{"formula": "orthorhombic Ti2Si2O7", "sg": "Fdd2", "xc": "r2SCAN+U", "calculated density [g/cm³]": 3.63, "energy relative to competing phases [meV atom⁻¹]": 44}
{"formula": "hexagonal Si3As2", "sg": "P6_3/mmc", "xc": "DFT-r2SCAN", "magnetization M [μB/atom]": 0.00}